According to rVV10+SOC, Cu₂MoBr₆ (space group No. 148) has a density of states within about 0.2 eV of the Fermi energy of 0.531 states/eV per atom, a maximum atom-resolved spin moment of 1.873 μ_B and a max. abs. orbital moment on a single atom of 0.057 μ_B. According to r2SCAN meta-GGA, Ga5N2As3 (space group I-4m2) (remark: without LO-TO splitting) has an ω_max(Γ) of 490 1/cm. According to r2SCAN meta-GGA, Ca₂HfSe₄ (space group No. 139) has a cell volume per atom of 28 Å3/atom. At the optB86b-vdW level, IrPdGeSi (space group No. 31) shows a cell volume per atom of 15 Å3/atom. According to DFT (PBEsol), ordered Be₂Zr₀.₅Ti₀.₅ (space group No. 71) (+1% (001) biaxial strain, out-of-plane dimension fixed) has a lowest zone-centre optic mode frequency (negative when imaginary) of 84.42 1/cm. According to rev-vdW-DF2, AuInPd (space group F-43m) (remark: doubtful: the cell and its end members may not have kept one structure) has a mixing energy relative to AuIn₂ and AuPd₂ in the Fm-3m structure of -217.0 meV atom⁻¹. According to HSE06 hybrid DFT, MgGaAlO₄ (space group No. 160) has a computed smallest direct gap of 4.851 eV. At the DFT (PBEsol) level, ordered MgS₀.₈Te₀.₂ (space group No. 82) shows a stiffness matrix element C44 of 24.83 GPa, an ω_max(Γ) of the simulation cell of 336.4 1/cm, a νH of 0.358, a polycrystalline longitudinal sound velocity of 5.372 km s⁻¹, a polycrystalline shear wave velocity of 2.525 km s⁻¹ and a Debye temperature from elastic constants of 291.9 K.